First-principles data

[rev-vdW-DF2] CHCHCHCHCC(ads) on Cu(111): minimum adsorbate–surface C–Cu distance = 2.00 Å, longest carbon-carbon bond length in the adsorbate = 1.43 Å